First-principles data

PET-OMAD-S (machine-learned potential) run on ordered In0.2Ga0.8As0.8Sb0.2(100) (Imm2), 8.3 Å film finished: E_surf = 0.56 J/m2
SevenNet-0 (machine-learned potential) run on BPtV(001) (Cmcm), 5.8 Å film finished: E_surf = 2.52 J/m2
DFT-r2SCAN run on Al2C3Th2(010) (Pnnm), 17.3 Å film finished: E_surf = 2.13 J/m2
TM run on Hf2RuSi2(100) (P4/mbm), 9.4 Å film (remark: doubtful: it includes the strain energy of another functional's geometry) finished: E_surf = 2.78 J/m2